Simulation summary

- tetragonal Pt2Si (diplatinum silicide) [I4/mmm], Pt vacancy (V_Pt): r²SCAN + dilute-defect thermodynamics with r²SCAN vibrations (remark: this method missed its lab check on diffusion in compounds) log10 of the equilibrium defect concentration per lattice site at 400 °C in the stoichiometric crystal -9.0, lg cd at thermal equilibrium, 400 °C, +0.2 at.% Pt off stoichiometry, cd per lattice site -12.4, lg cd at thermal equilibrium, 400 °C, +0.2 at.% Si off stoichiometry, cd per lattice site -3.0
- reaction VBr3(g) → VBr2(g) + Br(g): r²SCAN-D4//ωB97X-D3(BJ) (remark: not checked against measurements) bond dissociation energy at 0 K 3.15 eV
- elementary step CH3CH* + * → CH2CH* + H* on Rh(211): rev-vdW-DF2 dTS(C-H), breaking bond 1.55 Å, modulus of the imaginary harmonic frequency of the transition structure on a rigid slab 832 1/cm, q_ads(TS), net Bader charge -0.15 e, zero-point energy contribution to the forward activation barrier -0.11 eV
- tetragonal W5Si3 (pentatungsten trisilicide) [I4/mcm], 0.2 at% W above stoichiometry: PBEsol + dilute-defect thermodynamics (remark: the same calculation in r2SCAN missed its lab check on diffusion in compounds) Q_eff(V_W, ⟂ c, 300 °C) = E_f + Em 5.33 eV, effective activation energy for Si interstitial-mediated diffusion in the basal plane at 300 °C (formation + migration) 6.94 eV
- Si(111) with a monolayer of H (one on each outermost Si atom), etch step (*Si)GeBr3 + HCl(g) → *SiH + GeBr3Cl(g) (HCl breaking the last Ge-Si back bond), lateral cell size: 1.15 nm²: RPBE//r²SCAN+rVV10 (remark: r2SCAN+rVV10 missed its lab check on barriers) activation energy Ea with respect to the adsorbed reactant state 2.50 eV, energy of the transition state with respect to the infinitely separated reactants 2.53 eV, energy barrier for the back reaction from the adsorbed product complex 2.88 eV, overall energy barrier (largest increase from any state to a subsequent one, including desorption) 2.53 eV
- wurtzite AlN with Mg on 8.33% of the cation sites and O on 8.33% of the anion sites, stress-free, one quasi-random Al44Mg4N44O4 cell: PBEsol (remark: not checked against measurements) lattice parameter a 3.129 Å, lattice constant c 4.991 Å
- amorphous SiN:H containing 20 at.% hydrogen (modeled as Si44N62H26), reaction Si-N + H2O → Si-OH + H-N of one molecule with one Si-N bond, single representative site, initially r(Si–N) = 1.8 Å, 4 N on the attacked Si, 3 Si on the leaving N, angles to the bond 113°/140°, transition state: r²SCAN+rVV10 (remark: the glass is a bond-switching model; the attacked bond doesn't fully break) QTAIM charge of the attacked Si center 3.08 e, leaving N Bader charge -2.17 e, net Bader charge on the reacting molecule's O -1.37 e, QTAIM charge of the transferred H atom 0.56 e
- RuSi [Pm-3m], off-center H on Si's site: LAK + defect scattering theory (remark: not checked against measurements; may not be converged with the cell's size) dρ_0/dc (c → 0) 7.02 μΩ cm per at.%
- gas-phase reaction NH3 + Si(OH)3(Si(OH)3) → SiH(OH)3 + Si(OH)3(NH2), second reactant: a molecular model of an oxygen vacancy, which is an Si-Si bond; surface modeled: silica: PBE0-D3(BJ)//ωB97X-D3(BJ) (remark: not checked against measurements; another of the model's groups binds in the highest saddle, which may lie too low; one step's saddle wasn't found in DFT) H(TS) − ΣH(isolated starting reactants) at 298 K for step 1 of 2 on the singlet path 75.1 kJ/mol
- gaseous Mn(OH)(CO)3, name: tricarbonyl(hydroxo)manganese: binary-encounter-Bethe (BEB) theory on Hartree-Fock orbitals with an ωB97M-V threshold (remark: not checked against measurements; its ionization threshold is unsure; Hartree-Fock's electronic state may differ from DFT's) total electron-impact ionization cross section at 10 eV 0.101 Å², total electron-impact ionization cross section at 12 eV 0.294 Å², total electron-impact ionization cross section at 15 eV 0.861 Å², total electron-impact ionization cross section at 20 eV 2.38 Å², total electron-impact ionization cross section at 30 eV 6.12 Å², total electron-impact ionization cross section at 50 eV 10.1 Å²
- polar orthorhombic (Pca21) HfO2 with Al on 6.25% of the cation sites and compensating vacancies on 1.56% of the O sites, (001) film at -2% biaxial strain, one quasi-random Hf30Al2O63 cell, uniform polarization reversal through the tetragonal structure: r²SCAN+rVV10 mean anion displacement relative to the cations 0.518 Å, anion effective charge Z_eff averaged over its displacement -2.03 e
- the reaction CCHCH2CHC* → CCHCHCHC* + H* on Ir(111): rev-vdW-DF2 (remark: not checked against measurements) energy change of the surface reaction, each species adsorbed on its own 0.12 eV